We ran PBEsol with a finer k-mesh on r²SCAN+rVV10 geometries on a shorted MIM capacitor with a wurtzite Al0.67Sc0.33N(0001) dielectric and W(110) electrodes (8 cation planes thick, ordered alloy with zigzag chains of the rarer cation, bcc W strained to fit the film, abrupt single-domain model, with 1 N added for each outermost cation at its top interface, polarized away from the top interface) (remark: not checked against measurements; an electrode reconstructed; includes any change in the interface's reconstruction) and found that its excess-N formation energy E_f relative to the stoichiometric interface (μN from N2 at 0 K, uncorrected) is -0.47 eV per N added.